Calculated properties

Task: estimate the r2SCAN+rVV10 result for LiPu₂S₆Tl₃ (C2/m).
Answer: mean electron mass 11.00 m_e

Q: What does r2SCAN+U give for Cl₂Cr₂O (Fddd)?
A: The mean electron mass is 3.50 m_e.

Task: estimate the r2SCAN result for BaK₂O₄Ru (I4̄m2).
Answer: mean electron mass 1.40 m_e

Task: estimate the r2SCAN result for K₆MgNa₁₄Tl₁₈ (Pm3̄).
Answer: mean electron mass 0.39 m_e

Task: estimate the r2SCAN+rVV10 result for C₉H₁₃Cl₂NO₂ (P2₁).
Answer: mean electron mass 5.40 m_e

Q: What does r2SCAN+rVV10 give for Ca3MgBr2Cl6 (C2/m)?
A: The mean electron mass is 0.63 m_e.

Task: estimate the r2SCAN+rVV10 result for BaMnSe₂ (P2₁/c).
Answer: mean electron mass 5.40 m_e

Task: estimate the r2SCAN result for InLi₄O₆Os (C2).
Answer: mean electron mass 5.60 m_e

Q: What does r2SCAN give for Rb3ReH8 (I-42m)?
A: The mean electron mass is 1.00 m_e.

Q: What does r2SCAN give for Ag₃S₈TeY₃ (R3̄m)?
A: The mean electron mass is 0.46 m_e.

Q: What does r2SCAN+rVV10 give for ClCs₆Ho₂₁S₃₄ (C2/m)?
A: The mean electron mass is 0.61 m_e.

Task: estimate the r2SCAN result for LiNaS₄Ta₂ (P3̄m1).
Answer: mean electron mass 0.57 m_e